| compound | symmetry | case | method | remark | result |
|---|---|---|---|---|---|
| SnGe | Pmma | (001) surface, 12.3 Å film, hydrogen-capped | optPBE-vdW | - | density of states within about 0.2 eV of the Fermi level 0.054 states/eV per atom |
| Al2Pt5Mg | I4/mmm | - | MACE-MPA-0 (machine-learned potential) | - | volume 15.1 Å³ per atom |
| InAg2Au3 | Pmmn | (100) surface, 4.8 Å film | HSE06 | doubtful: it includes the strain energy of another functional's geometry | surface energy 0.69 J/m² |
| AlYGe | I4/mmm | V_Y[0], 30-atom cell, from the pure elements | PET-OMAD-S (machine-learned potential) | - | defect formation energy 3.30 eV |